First-principles data

Ti3AlC2 in P63/mmc was studied in r2SCAN, where its density equals 4.25 g/cm^3, its decomposition energy (negative if stable) equals -9 meV/atom, its energy of cohesion equals 6.36 eV atom⁻¹ and its density of states at the Fermi level equals 0.28 per eV per atom. Experimentally, it has a density of 4.2 g/cm³ (312 MAX phase).